Computed values

Within GGA-PBEsol, the (001) surface of BaY3Ru [Pmma] (6.6 Å film) is found to have a density of electronic states g(E) within roughly 0.2 eV on either side of the Fermi level of 1.429 states/eV per atom.
Within LDA, tetragonal Mo2RuCu [#99] is found to have a density of electronic states g(E) within roughly 0.2 eV on either side of the Fermi level of 1.050 states/eV per atom and an average Fermi velocity of 2.531 10⁵ m/s.
Within LDA, a (11-20)-oriented surface of rhombohedral Sr2LaRh [#160] (10.4 Å thin film) is found to have a density of electronic states g(E) within roughly 0.2 eV on either side of the Fermi level of 0.835 states/eV per atom.
A (001)-oriented surface of orthorhombic ZrAuAl2 [#63] (13.4 Å thin film) was studied in r²SCAN, where its density of electronic states g(E) within roughly 0.2 eV on either side of the Fermi level equals 0.645 states/eV per atom.
The (110) surface of Mg5Zn [P4/mmm] (4.5 Å film) was studied in GGA-PBEsol, where its density of electronic states g(E) within roughly 0.2 eV on either side of the Fermi level equals 0.646 states/eV per atom.
Within LDA, the (110) surface of Ru2AgCu3 [Amm2] (4.4 Å film) is found to have a density of electronic states g(E) within roughly 0.2 eV on either side of the Fermi level of 0.752 states/eV per atom.
Within r²SCAN, a (100)-oriented surface of monoclinic Mg5HfAu6 [#12] (20.9 Å thin film) is found to have a density of electronic states g(E) within roughly 0.2 eV on either side of the Fermi level of 0.365 states/eV per atom.
Within HSE12s, rhombohedral Sc4PtNi3 [#166] is found to have a density of electronic states g(E) within roughly 0.2 eV on either side of the Fermi level of 0.533 states/eV per atom.
The (100) surface of MgZn2Al2 [I4/mmm] (5.8 Å film) was studied in TM (remark: doubtful), where its density of electronic states g(E) within roughly 0.2 eV on either side of the Fermi level equals 0.495 states/eV per atom.
Within WC, a (110) film of GaAlGe (about 11 Å thick (on the ordered crystal's own axes), with Mg for the outermost Al) is found to have a density of electronic states g(E) within roughly 0.2 eV on either side of the Fermi level of 0.376 states/eV per atom.
SrAg2Al2 [I4/mmm] was studied in r²SCAN, where its density of electronic states g(E) within roughly 0.2 eV on either side of the Fermi level equals 0.456 states/eV per atom.
A (110)-oriented surface of tetragonal Ti5WCo4 [#123] (6.4 Å thin film) was studied in GGA-PBEsol, where its density of electronic states g(E) within roughly 0.2 eV on either side of the Fermi level equals 0.998 states/eV per atom.
hexagonal BaAg2 [#191] was studied in r²SCAN, where its density of electronic states g(E) within roughly 0.2 eV on either side of the Fermi level equals 0.381 states/eV per atom and its average Fermi velocity equals 6.127 10⁵ m/s.
Within optPBE-vdW, a (10-10)-oriented surface of trigonal Ni6Cu3Sn2Sb [#164] (3.6 Å thin film) is found to have a density of electronic states g(E) within roughly 0.2 eV on either side of the Fermi level of 0.641 states/eV per atom.
Within HSE, a (001) film of NbGe (about 10 Å thick, with Ta for the outermost Nb) is found to have a density of electronic states g(E) within roughly 0.2 eV on either side of the Fermi level of 0.306 states/eV per atom.
Within GGA-PBEsol, a (010)-oriented surface of orthorhombic NbRuP [#62] (3.7 Å thin film) is found to have a density of electronic states g(E) within roughly 0.2 eV on either side of the Fermi level of 0.945 states/eV per atom.
A (001)-oriented surface of orthorhombic Ti2VGe6 [#21] (13.4 Å thin film) was studied in HSE, where its density of electronic states g(E) within roughly 0.2 eV on either side of the Fermi level equals 0.488 states/eV per atom.
A (110)-oriented surface of orthorhombic Nb3SiN [#63] (12.5 Å thin film) was studied in optB88-vdW, where its density of electronic states g(E) within roughly 0.2 eV on either side of the Fermi level equals 0.644 states/eV per atom.
A (001)-oriented surface of monoclinic Ta9Nb2 [#12] (10.9 Å thin film) was studied in HSE12, where its density of electronic states g(E) within roughly 0.2 eV on either side of the Fermi level equals 0.911 states/eV per atom.
Within v2-sregTM, the (11-20) surface of HfZrC [P3m1] (6.5 Å film) is found to have a density of electronic states g(E) within roughly 0.2 eV on either side of the Fermi level of 1.021 states/eV per atom.
orthorhombic CoTeBr [#59] was studied in rVV10 (remark: doubtful), where its density of electronic states g(E) within roughly 0.2 eV on either side of the Fermi level equals 0.455 states/eV per atom and its spin polarization around the Fermi energy equals -5.74 %.
The (110) surface of Hf5Pd3 [P4/mmm] (9.1 Å film) was studied in MVS, where its density of electronic states g(E) within roughly 0.2 eV on either side of the Fermi level equals 0.727 states/eV per atom.
A (10-10)-oriented surface of hexagonal TaCrAlC [#186] (12.9 Å thin film) was studied in mBEEF, where its density of electronic states g(E) within roughly 0.2 eV on either side of the Fermi level equals 0.434 states/eV per atom, its spin polarization around the Fermi energy equals 15.29 % and its maximum site-projected spin moment equals 3.170 Bohr magnetons.
Within vdW-DF2, orthorhombic YSc2Cu [#63] is found to have a density of electronic states g(E) within roughly 0.2 eV on either side of the Fermi level of 1.209 states/eV per atom.
Within r²SCAN, In4Bi [C2/m] is found to have a density of electronic states g(E) within roughly 0.2 eV on either side of the Fermi level of 0.439 states/eV per atom.
Within HSE, a (001)-oriented surface of tetragonal VO [#129] (13.4 Å thin film) is found to have a density of electronic states g(E) within roughly 0.2 eV on either side of the Fermi level of 0.145 states/eV per atom, a spin polarization around the Fermi energy of 80.90 % and a maximum site-projected spin moment of 1.873 Bohr magnetons.
Within HSE, a (11-20)-oriented surface of rhombohedral La2SbSe [#166] (4.4 Å thin film) (remark: doubtful) is found to have a density of electronic states g(E) within roughly 0.2 eV on either side of the Fermi level of 0.582 states/eV per atom.
Within GGA-PBEsol, a (100) film of Ti2Pt2In (≈7-Å-thick layer, indices in the ordered crystal's lattice basis) is found to have a density of electronic states g(E) within roughly 0.2 eV on either side of the Fermi level of 1.103 states/eV per atom.
Within r²SCAN, a (010)-oriented surface of orthorhombic MnPt2Zn8 [#71] (3.5 Å thin film) (remark: not the ground state) is found to have a density of electronic states g(E) within roughly 0.2 eV on either side of the Fermi level of 0.504 states/eV per atom and a maximum site-projected spin moment of 4.412 Bohr magnetons.
tetragonal LaPtAlSi2 [#107] was studied in HSE, where its density of electronic states g(E) within roughly 0.2 eV on either side of the Fermi level equals 0.285 states/eV per atom.
The (010) surface of Zr2Ti3Ge4 [P21/c] (10.3 Å film) was studied in GGA-PBEsol, where its density of electronic states g(E) within roughly 0.2 eV on either side of the Fermi level equals 0.792 states/eV per atom.
Within HSE, the (10-10) surface of PdNi2Au3Sn6 [P-3m1] (7.1 Å film) is found to have a density of electronic states g(E) within roughly 0.2 eV on either side of the Fermi level of 0.445 states/eV per atom.